DFT results

r²SCAN+rVV10 run on tetragonal (P42/nmc) Hf0.5Zr0.5O2 with La on 6.25% of the cation sites and Cl on 3.12% of the anion sites, stress-free, one quasi-random Hf15Zr15La2O62Cl2 cell (remark: the tetragonal cell is distorted, and is tetragonal only on average) finished: effective coordination number of lanthanum = 7.3, average bond length of La = 2.429 Å, effective coordination number of hafnium = 6.6, average bond length of Hf = 2.140 Å, effective coordination number of zirconium = 6.4, average bond length of Zr = 2.144 Å
r²SCAN+rVV10 run on lanthanum-doped Hf₀.₅Zr₀.₅O₂ in the polar Pca2_1 phase, La on 12.5% of cation sites with compensating V_O on 3.12% of O sites, clamped to the polar phase's (001) plane at -2% biaxial strain, in its own lowest orientation, one quasi-random Hf14Zr14La4O62 cell finished: effective coordination number of lanthanum = 7.1, average bond length of La = 2.425 Å, effective coordination number of hafnium = 6.6, average bond length of Hf = 2.126 Å, effective coordination number of zirconium = 6.2, average bond length of Zr = 2.125 Å
r²SCAN+rVV10 run on non-polar orthorhombic Hf₀.₇₅Zr₀.₂₅O₂ (space group Pbcn) doped with 6.25 cat.% La and charge-balanced by oxygen vacancies on 1.56% of oxygen sites, stress-free, one quasi-random Hf23Zr7La2O63 cell finished: effective coordination number of lanthanum = 6.1, average bond length of La = 2.386 Å, effective coordination number of hafnium = 5.7, average bond length of Hf = 2.084 Å, effective coordination number of zirconium = 5.5, average bond length of Zr = 2.082 Å